DFT results

| crystal | space group | system | functional | volume [Å3/atom] |
|---|---|---|---|---|
| MgZn4SeTe4 | Imm2 | +2.4% strain applied along the [001] axis | PET-MAD-S 1.6+D3(BJ) (machine-learned potential) | 27.9 |